First-principles data

HSE06+D3 run on HfSnS4 (hafnium tin sulfide) (space group Pmc2_1, no. 26), atomically thin sheet, 2 monolayers finished: VBM depth below vacuum = 7.25 eV
PBEsol run on Mg3PdIn, (001) film, about 9 Å thick (on the ordered crystal's own axes), with Al for the outermost In (remark: doubtful) finished: density of states within about 0.2 eV of the Fermi energy = 0.562 states/eV per atom
HSE06 run on Ca2Rh (space group I4/mcm), (101) surface, 6.9 Å film (remark: doubtful: it includes the strain energy of another functional's geometry) finished: surface energy per unit area = 0.73 J/m^2
BEEF-vdW run on MnFeGe (space group Pmmn), Al substituting for Fe, 1 in 8 (remark: doubtful: it includes the strain energy of another functional's geometry) finished: substitution energy E_sub = 0.37 eV
HSE06 run on ScCuOS (space group P4/nmm, no. 129), (101) surface, 16.5 Å thin film (remark: doubtful: it includes the strain energy of another functional's geometry) finished: surface energy per unit area = 0.05 J/m^2
vdW-DF3-opt2 run on Mg-Pt-Al compound MgPt2Al (space group I4/mmm, no. 139), (100) surface, 4.1 Å thin film (remark: doubtful: it includes the strain energy of another functional's geometry) finished: surface energy per unit area = 1.51 J/m^2
TM run on Ti-Mo-Ga compound Ti3MoGa2 (space group Cmmm, no. 65), (100) surface, 8.5 Å thin film finished: density of states within about 0.2 eV of the Fermi energy = 1.013 states/eV per atom
HSE06 run on Sc-In compound Sc2In3 (space group P4/m, no. 83), (100) surface, 10.6 Å thin film finished: calculated band-gap energy = 0.00 eV
rMS-RPBEl run on In4Sn4Bi3Sb (indium tin bismuth antimonide) (space group P-43m, no. 215) finished: mean atomic volume = 33.1 A^3/atom
r2SCAN+D3(BJ) run on In6Ga2Te3Se3S2 (space group Cm) (remark: doubtful: it includes the strain energy of another functional's geometry) finished: enthalpy of formation = -0.57 eV atom⁻¹
r2SCAN run on Ni-Au-Cu-In compound Ni6Au2Cu2In5 (space group P3m1, no. 156), Pt incorporated on the Ni sublattice (PtNi) (site 2 of 6), site fraction 1/18 finished: substitution energy E_sub = -0.96 eV
r2SCAN run on BaLaTe2 (space group R-3m) finished: enthalpy of formation = -1.95 eV atom⁻¹